Simulation summary

At the r2SCAN meta-GGA level, a neutral nickel vacancy in NiSi₂YZn in I4̄m2 (cell size N_atoms = 25) shows a N(E) within ~0.4 eV of EF of 0.245 states/eV per atom.
According to optPBE-vdW, the (110) surface of MnAu2Ga in Fm-3m (4.5 Å film) has a N(E) within ~0.2 eV of EF of 0.516 states/eV per atom and a highest spin magnetic moment among all atomic sites of 4.044 Bohr magnetons.
At the HSE06 hybrid DFT level, manganese replacing titanium in AlGaNbTi in Pmmm (substitution level 1/8) shows a N(E) within ~0.4 eV of EF of 0.411 states/eV per atom, a spin polarisation in the vicinity of the Fermi level of -5.90 %, a net magnetic moment of the simulation cell (spin only) of 4.773 Bohr magnetons and a highest spin magnetic moment among all atomic sites of 4.131 Bohr magnetons.
At the DFT (PBEsol) level, a neutral Au interstitial in Au4In7Bi in P-43m (24-atom cell) shows a N(E) within ~0.4 eV of EF of 0.352 states/eV per atom.